At the HSE06-D3(BJ)//r2SCAN+rVV10 with a ωB97M-V cluster correction level, the etch step (*Ge)GeF3 + H2O(g) → *GeH + GeF3(OH)(g) (H2O breaking the last Ge-Ge back bond; once the site has reacted with 2 F2) on (110) surface of germanium with every outermost atom terminated by a single fluorine atom (cell area 1.36 nm²) (remark: r2SCAN+rVV10 missed its lab check on barriers; a higher saddle may lie on the way; the saddle covers only a later part of the step) shows an activation energy from the adsorbed state of 1.06 eV, a barrier height relative to the separated reactants of 0.39 eV and an overall energy barrier (largest increase from any state to a subsequent one, including desorption) of 1.06 eV.

According to HSE06-D3(BJ)//r2SCAN+rVV10 with a ωB97M-V cluster correction, the reaction O-TaCl2(OH)2* + H2O → O-TaCl(OH)3* + HCl (co-reactant's ligand exchange; following O-H* + TaCl5 → O-TaCl4* + HCl and then O-TaCl4* + H2O → O-TaCl3(OH)* + HCl and then O-TaCl3(OH)* + H2O → O-TaCl2(OH)2* + HCl; the grafted Ta is bonded to one O and one OH of the surface) on OH-terminated α-cristobalite SiO2(101) with 4.9 OH nm⁻² as single silanols (cell area 1.63 nm²) (remark: r2SCAN+rVV10 missed its lab check on barriers; the saddle may be that of another motion) has an activation energy from the adsorbed state of 0.94 eV, an ETS relative to the separated reactants of 0.12 eV, a reverse barrier height measured from the adsorbed product state of 0.04 eV and an overall energy barrier including desorption (largest rise from any state to a subsequent one) of 1.38 eV.